Calculated properties

| Crystal | Theory | Remark | Substitution energy E_sub (Ge on the Ir site, elemental solid reference states) [eV] |
|---|---|---|---|
| substitutional Ge at a site 4.4 Å below the Ir(111) surface | r²SCAN+rVV10 on rescaled rev-vdW-DF2 geometries | the same calculation in rev-vdW-DF2 missed its lab check on pure metals | 0.53 |